According to r2SCAN meta-GGA, an O atom (neighbours Ga at 1.82 Å (which has 3 O), Ga at 1.95 Å (5 O), In at 2.12 Å (5 O); 2.63 Å from the defect) at an O vacancy holding two H (charge 0; as two H on metals; the missing O was bonded to 2 Ga and 1 Zn; nearest metals Zn at 1.8 Å, Ga at 2.0 Å, Ga at 2.2 Å, In at 3.6 Å and Zn at 3.7 Å) in a-InGaZnO₄ model prepared by cooling at 270 K/ps (remark: such values missed their lab check; a learned potential made the glass; includes a lasting rearrangement of the glass) has a ¹⁷O NMR quadrupolar coupling parameter C_Q of 3.93 MHz and an asymmetry parameter η of the electric field gradient tensor of 0.62.